Calculated properties

With r2SCAN+rVV10, we obtain for NaC3ON3 (Pbca) an E_form of 0.03 eV atom⁻¹.
Calculations on Ca8Ge7SiO24 (P-1) with r2SCANh yield a density of 5.10 g/cc and an energy above the convex hull of competing phases of 86 meV/atom.
With r²SCAN, we obtain for NiLaLi (Cmcm) a computed bandgap of 0.00 eV.
Calculations on AlScCO (P63mc) with GW (G₀W₀@r2SCAN) yield a computed bandgap of 2.58 eV.